DFT results

When the dissociation of adsorbed 1,3-cyclohexadiene into adsorbed cyclo[CH2CHCHCHCHCH] and adsorbed H on Rh(211) (chd: 1,3-cyclohexadiene) is calculated with r²SCAN+rVV10//rev-vdW-DF2 (remark: not checked against measurements; the slab's lower magnetic state isn't used), the reaction energy (each species adsorbed separately) is -0.40 eV.
When the reaction SiMe3(NHSiMe3) → hmds* + H* (by N-H scission, opening one of the surface's Si-O bonds; SiMe3(NHSiMe3) = hexamethyldisilazane) on amorphous SiO2 surface with an OH density of 4.1 nm⁻² (lateral cell area: 1.45 nm²) is calculated with ωB97M-V//r²SCAN+rVV10 (remark: not checked against measurements; one patch of a glass that a learned potential made; the slab has a lower form), the reaction energy (from the separated reactants to the adsorbed products) is -0.64 eV.
When the reaction Ru(EtCp)2 → C14H17Ru* + H* (by C-H scission; Ru(EtCp)2 = bis(ethylcyclopentadienyl)ruthenium) at a full inhibitor layer of butanal (bound by butanal → C4H7O* + ½ H2; 5.9 per nm²) on bare Mo(110) (1.54 nm² cell) is calculated with r²SCAN+rVV10 (remark: not checked against measurements; the inhibitors move aside, over an unknown barrier), the reaction energy (from the separated reactants to the adsorbed products) is 1.64 eV.
We ran HSE06-D3(BJ)//r²SCAN+rVV10 on the reaction PCl3 → PCl2* + Cl* on amorphous HfO2 surface with an OH density of 6.7 nm⁻² (lateral cell area: 1.19 nm²) (remark: not checked against measurements; one patch of a glass that a learned potential made; other bonds change too) and found that its reaction energy (from the separated reactants to the adsorbed products) is -2.26 eV.
We ran r²SCAN+rVV10 on the reaction Si-O + HBr → Si-Br + H-O of one molecule with one Si-O bond in low-k organosilicate glass (SiCOH) with a 2:3 CH3:Si ratio (Si27C18O45H54 supercell) (attack at the Si of one SiO3C1 unit, 1.65 Å bond picked for low saddle-point energy, leaving O shared by 2 Si with a bridging angle of 127°) (remark: this method missed its lab check on reaction energies; the glass is a bond-switching model) and found that its reaction energy (from the free gas and the empty glass, negative if favourable) is 0.08 eV.
We ran r²SCAN+rVV10//rev-vdW-DF2 on the decomposition of surface-bound NH2 to surface-bound NH and hydrogen adatom on Co(0001) (remark: not checked against measurements) and found that its reaction energy (each species adsorbed separately) is -0.31 eV.
When the reaction CH3CH* + O* → CH2CH* + OH* on W(110) is calculated with optB88-vdW//rev-vdW-DF2 (remark: not checked against measurements), the reaction energy (each species adsorbed separately) is 0.52 eV.
We ran optB88-vdW//rev-vdW-DF2 on the reaction Ti(N(CH3)2)* + H* → Ti* + HN(CH3)2* on Si/Ti-terminated C54-TiSi2(131) (axes a < b < c) (remark: this method puts whole depositions too far uphill) and found that its reaction energy (each species adsorbed separately) is 0.41 eV.
We ran RPBE//rev-vdW-DF2 on the decomposition of surface-bound SiHCl2 to surface-bound SiHCl and chlorine adatom on Ir(111) (remark: not checked against measurements) and found that its reaction energy (each species adsorbed separately) is -0.14 eV.
When the reaction Si2H6 → SiH2(SiH3)* + H* (opening one of the surface's Si-Si bonds) on H–Si(110) (every top-layer Si singly H-terminated) (lateral cell area: 1.25 nm²) is calculated with HSE06-D3(BJ)//r²SCAN+rVV10 (remark: not checked against measurements), the reaction energy (from the separated reactants to the adsorbed products) is 0.57 eV.
We ran optB88-vdW//rev-vdW-DF2 on the reaction CNCO* → CN* + CO* on Ru(10-15) (remark: not checked against measurements) and found that its reaction energy (each species adsorbed separately) is -1.55 eV.
When the reaction MoF6 → MoF5* + F* (dissociative adsorption) on clean (0001) surface of the α polymorph of Al2O3 (1.37 nm² slab cell) is calculated with r²SCAN+rVV10 (remark: not checked against measurements), the reaction energy (from the separated reactants to the product, at the best site found) is -3.82 eV.
We ran optB88-vdW//rev-vdW-DF2 on CH3C(CH2)OH(a) → CH3C(CH)OH(a) + H(a) on the (110) face of CsCl-prototype RuSi terminated by both Ru and Si (remark: not checked against measurements) and found that its reaction energy (each species adsorbed separately) is 0.48 eV.
We ran optB88-vdW//r²SCAN+rVV10 on the reaction [C6H6N]* + HfCl4 → Cl* + [C6H6N]HfCl3 at a full inhibitor layer of aniline (bound by aniline → C6H6N* + ½ H2; 4.5 per nm²) on TiN (100), bare (lateral cell area: 1.78 nm²) (remark: not checked against measurements; other bonds change too) and found that its reaction energy (from the separated reactants to the separated products) is 1.41 eV.
When the dissociation step *AlH(CH3)Cl → *AlHCl + *CH3 on the Al-terminated (001) facet of theta-phase CuAl2 is calculated with RPBE//rev-vdW-DF2 (remark: this method puts whole depositions too far uphill), the reaction energy (each species adsorbed separately) is 0.14 eV.
We ran optB88-vdW//r²SCAN+rVV10 on the reaction N-H* + SiMe2(nOct)(NMe2) → N-SiMe2(nOct)* + HNMe2 (SiMe2(nOct)(NMe2) = (dimethylamino)dimethyl(octyl)silane) on amorphous Si3N4 with 4.3 NH2 and 4.3 NH per nm² (2.33 nm² cell) (remark: not checked against measurements; its edge-sharing tetrahedra may be unusually reactive; one patch of a glass that a learned potential made; the slab has a lower form) and found that its reaction energy (from the separated reactants to the adsorbed products) is -1.65 eV, its reaction energy (from the separated reactants to the separated products) is -1.03 eV and its desorption energy of the gaseous product is 0.62 eV.
We ran r²SCAN+rVV10//rev-vdW-DF2 on the reaction Ni(CH3CH(CH2)CH3)Cl* + H* → NiCl* + CH3CH(CH3)CH3* on Al/Ni-terminated NiAl(110) (remark: this method puts whole depositions too far uphill) and found that its reaction energy (each species adsorbed separately) is -0.03 eV.
When SiF2N(CH3)2(ads) → N(CH3)2(ads) + SiF2(ads) on hexagonal MoSi2(10-11) (Si termination) is calculated with RPBE//rev-vdW-DF2 (remark: not checked against measurements), the reaction energy (each species adsorbed separately) is -0.03 eV.
When the reaction Si-O + H2O → Si-OH + H-O of one molecule with one Si-O bond in amorphous-phase MgSiO3 (site-averaged over 3 representative bonds) is calculated with r²SCAN on r²SCAN+rVV10 geometries (remark: the same calculation in r2SCAN+rVV10 missed its lab check on reaction energies; a learned potential made the glass; the search is unsure in glasses with a metal; at some sites the attacked bond doesn't fully break), the reaction energy (from the free gas and the empty glass, negative if favourable) is 0.88 eV.
We ran PBE0-D3(BJ) on r²SCAN+rVV10 geometries on the reaction Si-CH3 + H2S → Si-SH + CH4 of one molecule with one Si-CH3 bond in a-SiCN:H (39 at.% H, Si36N22C28H54) (minimum over the sampled bonds of this type) (remark: the same calculation in r2SCAN+rVV10 missed its lab check on reaction energies; the glass is a bond-switching model) and found that its reaction energy (from the free gas and the empty glass, with the by-product removed to the gas, negative if favourable) is -1.07 eV.
We ran r²SCAN+rVV10 on the reaction SiHCl(g) → SiHCl* (addition to dangling bonds; the Si atom bridges the two sites) at an atom of a step's edge and a top atom bonded to it (bare C and bare Si) on otherwise H-terminated 4H-SiC(0001) with bilayer steps (2.62 nm² slab cell) (remark: not checked against measurements) and found that its reaction energy (from the separated reactants to the product) is -3.16 eV.
We ran optB88-vdW//rev-vdW-DF2 on BBB* → B2* + B* on Al/Sc-terminated Al3Sc(111) (remark: not checked against measurements; the surface itself rearranges; an adsorbed atom has sunk below the surface) and found that its reaction energy (each species adsorbed separately) is -0.81 eV.
When the reaction B-C + HF → B-F + H-C of one molecule with one B-C bond in H-containing amorphous SiBCN (8 at.% H, simulated as Si28B24N54C8H10) (minimum over the sampled bonds of this type) is calculated with r²SCAN+rVV10 (remark: this method missed its lab check on reaction energies; the glass is a bond-switching model; this glass's gap and easiest reactions may be those of defects), the reaction energy (from the free gas and the empty glass, negative if favourable) is -2.40 eV.
We ran rev-vdW-DF2 on *CH2CHCH2 + *O → *CH2CCH2 + *OH on Cu(111) (remark: not checked against measurements) and found that its reaction energy (each species adsorbed separately) is 0.37 eV.